Calculations on Al2In2NP3 (Pmm2) (-1.5% axial strain in the [010] direction) with GGA-PBEsol yield an elastic strain energy of 1.850 meV atom⁻¹ and a uniaxial stress (tension positive) of -1.954 GPa.
Calculations on CaLaZn2 (Fm-3m) with GGA-PBEsol yield a dimensionless electron–phonon coupling λel-ph of 0.454 and an electron MFP at 300 K of 5.403 nm.
Calculations on Na2Ga2S3Se (R3m) with HSE06+D3(BJ) yield a calculated band-gap energy of 0.00 eV.
With r²SCAN, we obtain for BGaP2 (P-4m2) a unit cell dimension a of 3.488 Å, a c-axis lattice parameter of 5.143 Å, a mass per unit volume of 3.781 g cm⁻³, an average nearest-neighbor distance ⟨dNN⟩ of 2.113 Å, a minimum first-shell coordination distance d_min of P of 2.053 Å and a distance from phosphorus to the furthest atom in its first coordination sphere of 2.292 Å.
Calculations on Sb4Se3 (R-3m) with r²SCAN (remark: doubtful: it includes the strain energy of another functional's geometry) yield a ΔHf of -0.18 eV atom⁻¹.
Calculations on CsRbCa2Sb2 (P4mm) with PET-MAD-S 1.6 (machine-learned potential) yield a Voigt–Reuss–Hill shear modulus of 10.66 GPa, a modulus of elasticity (Hill average) of 26.74 GPa, a C11 of 40.26 GPa, a C12 of 3.46 GPa, a C13 of 12.44 GPa and a C33 of 26.71 GPa.
With HSEsol, we obtain for HgSb2 (P-3m1) a calculated band-gap energy of 0.00 eV.
Calculations on vacancy-ordered double perovskite Br6Rb2Te (Fm-3m) with PET-OMat-S (machine-learned potential) yield a V/N of 38.3 Å³ per atom.
Calculations on CrTa4 (R-3m) with HSE yield a lowest q = 0 optical phonon frequency ν_opt (minus sign if imaginary) of 124.1 cm⁻¹.
With HSE, we obtain for TiWPtCu (Pmmm) (remark: doubtful: it includes the strain energy of another functional's geometry) a ΔHf of -0.19 eV atom⁻¹.
Calculations on Ba4Ge3O10 (I4/mmm) (+0.75% axial strain in the [110] direction) with rigid-ion Morse (force field) yield an elastic strain energy of 0.508 meV atom⁻¹ and a uniaxial stress (tension positive) of 1.631 GPa.
Calculations on CaMgRh2O2 (Fmmm) with SevenNet-l3i5 (machine-learned potential) (remark: doubtful: it relaxed to a cell whose proportions differ from the given one's by over 8%; without LO-TO splitting) yield a maximum zone-center phonon frequency (no LO-TO splitting) of 644 cm⁻¹.
With r2SCAN-L, we obtain for K2SCl4Br2 (I4/m) a V/N of 26.9 Å³ per atom.
Calculations on AgBa2CaSr (P4/mmm) with r²SCAN yield a V/N of 51.7 Å³ per atom.
Calculations on Mg3S2Se2Te2Zn3 (P1) with HSE (remark: doubtful: it includes the strain energy of another functional's geometry) yield a mixing enthalpy with respect to Cm Zn3SSeTe and Cm Mg3SSeTe of 26.64 meV atom⁻¹.
With GGA-PBEsol, we obtain for PbSi5 (C2/m) (under biaxial strain of +2.4% in the (001) plane, other dimensions fixed) an elastic strain energy of 14.31 meV atom⁻¹ and an average in-plane stress (tensile positive) of 3.998 GPa.